First-principles data

HSE06 run on an N dangling bond (backed by two Si and one Ga) with added F near the interface of Si3N4 on the polar faces of Al0.25Ga0.75N, 1.1 Å into the amorphous Si3N4 from interface 1, the metal face, (0001), of Al0.25Ga0.75N against Si3N4 (remark: one site in one model; the site was built around H, so may be tight; a lower structure may be missing; the passivant doesn't stay bonded at the defect; the defect moves or rebonds away from this site; not checked against measurements) finished: Eb,F (positive if bound) w.r.t. interstitial F 4.7 Å into amorphous Si3N4 at EF = Al0.25Ga0.75N mid-gap = -1.73 eV, Eb (>0 bound) vs. interstitial F at 4.7 Å in a-Si3N4, EF = E_CBM(Al0.25Ga0.75N) = -2.28 eV
HSE06 run on F-decorated N dangling bond with two Si neighbours near the interface of Si3N4 on the polar surfaces of GaN, GaN(0001)/a-Si3N4, Ga face, interface 1, distance 5.4 Å into a-Si3N4 (remark: one site in one model; the site was built around H, so may be tight; a lower structure may be missing; the passivant doesn't stay bonded at the defect; the defect moves or rebonds away from this site; not checked against measurements) finished: Eb,F (positive if bound) w.r.t. interstitial F 4.7 Å into amorphous Si3N4 at EF = GaN mid-gap = 0.17 eV, Eb (>0 bound) vs. interstitial F at 4.7 Å in a-Si3N4, EF = E_CBM(GaN) = -0.68 eV